First-principles data

When a 2D form of W3Se4S2 is calculated with r²SCAN, the electron affinity is 3.75 eV.
We ran r²SCAN+D4 on the V(O)^× defect (4-fold site) in a sheet of HAlO2 (32-atom cell) (remark: doubtful) and found that its electron affinity is 0.73 eV.
When a β-Si3N4(0001) slab (P63/m) (7.3 Å film) is calculated with PBEsol, the electron affinity is 3.85 eV. In the lab, Si3N4 (amorphous) shows an electron affinity of 2.1 eV.
We ran PBE on a Zn2SeTe(11-20) slab (R3m) (6.3 Å film) and found that its electron affinity is 3.72 eV.
When a 2D form of WS2 (under +1.2% of biaxial strain in its plane) is calculated with r²SCAN, the electron affinity is 4.03 eV.
When a half-Heusler PdScSb(110) slab (8.9 Å film) is calculated with WC, the electron affinity is 3.54 eV.
We ran PBEsol on a TiSiO4(100) slab (Cmmm) (12.5 Å film) and found that its electron affinity is 6.34 eV.
When the (11-20) surface of In2GaP3 (P3m1) (10.1 Å film) is calculated with HSE06@PBE, the electron affinity is 3.97 eV.
We ran HSE06@PBE on a 2D form of W2SSe2Te (Cm) (1 layer) (remark: doubtful) and found that its electron affinity is 2.99 eV.
We ran RPBE on a (11-20) slab of GeTe (about 13 Å thick, with Cd for the outermost Ge) and found that its electron affinity is 4.08 eV.
When a sheet of MoSeTe (Pnma) (1 layer) is calculated with LDA, the electron affinity is 4.02 eV.
When a cubic BSb(110) slab (7.5 Å film) is calculated with r²SCAN+rVV10, the electron affinity is 4.57 eV.